DFT results

Within LAK, NbVO₅(100) surface [Pmn2₁, #31] (slab thickness = 9.3 Å) is found to have a computed band gap of 2.17 eV. A Hg dopant on an Al site (Hg_Al) (site 2 of 4) in Al₈As₇Sb [C2, #5] (site fraction 1/16) was studied in r²SCAN, where its computed widest gap near the Fermi level equals 1.465 eV and its computed gap between filled and empty levels equals 0.000 eV. Cu3AgSO [R3m] was studied in GGA-PBE, where its electron effective mass equals 0.67 electron masses. A 2D form of tin monoxide [Pmn2₁, #31] (4-layer-thick film) was studied in HSE06+D3(BJ)-ATM, where its ionization energy equals 5.42 eV. Experimentally, SnO (P4/nmm) has an ionisation energy of 4.65 eV (film, p-type, measured in air, photoelectron spectroscopy in air). Within GGA-PBE, a neutral vacancy on the Zn sublattice (V_Zn) (next to 3 S and 1 Te) in Zn₄SSeTe₂ [P3m1, #156] (32-atom cell, μi = μi(pure element)) (remark: doubtful) is found to have a formation energy of 2.34 eV. Within PBE+D3(BJ), a 2D form of 4H-niobium diselenide [P-6m2, #187] (2-layer-thick film) is found to have a density of states within about 0.2 eV of the Fermi level of 0.859 states/eV per atom. A Bi dopant on a Hf site (Bi_Hf) in Ba₃ZrHf₂O₉ [P4/mmm, #123] (site fraction 1/4) was studied in GGA-PBEsol (remark: doubtful), where its net spin moment of the cell equals 0.250 μB and its largest spin moment on one atom equals 0.033 μB. LaSi₂NbO₈(100) surface [I-4m2, #119] (slab thickness = 3.5 Å) was studied in SevenNet-0 (machine-learned potential), where its surface energy equals 0.59 J/m².